| compound | system | method | remark | result |
|---|---|---|---|---|
| α-cristobalite SiO2(101) with 4.9 single silanols per nm² | reaction Si-O-H* + HfCl4 → Si-O-HfCl3* + HCl (next cycle's ligand exchange; following O-H* + SiCl4 → O-SiCl3* + HCl and then O-SiCl3* + H2O → O-SiCl2(OH)* + HCl and then O-SiCl2(OH)* + H2O → O-SiCl(OH)2* + HCl and then O-SiCl(OH)2* + H2O → O-Si(OH)3* + HCl; the grafted Si is bonded to one O of the surface), 1.63 nm² cell | HSE06-D3(BJ)//r2SCAN+rVV10 | r2SCAN+rVV10 missed its lab check on barriers | forward reaction barrier from the adsorbed state 0.93 eV; energy of the transition state above the separated reactants -0.60 eV; ΔE‡_rev (adsorbed products) 0.34 eV; max(Ej − Ei) over all states i and later states j of the reaction path, including the desorbed state 0.93 eV |
| otherwise clean silicon (001)-(2×1) surface | reaction Cl* + H* → HCl(g) (recombinative desorption) at facing atoms of two dimer rows (Si-Cl and Si-H), A = 2.36 nm² per surface cell | rev-vdW-DF2//r2SCAN+rVV10 | r2SCAN+rVV10 missed its lab check on barriers; a spin crossing wasn't calculated; a state with two lone dangling bonds may have a lower, spin-polarized form | ΔE‡ 1.88 eV; ΔE‡_rev (adsorbed products) 0.01 eV; max(Ej − Ei) over all states i and later states j of the reaction path, including the desorbed state 2.28 eV |